Calculated properties

When monoclinic Be1 Hg2 Mg1 S6 Zn2 (Cm) is calculated with r²SCAN50 (remark: doubtful: it includes the strain energy of another functional's geometry), the excess enthalpy over a mechanical mixture of Cm MgHg2Zn3S6 and Cm MgHg2Be3S6 is 13.10 meV/atom.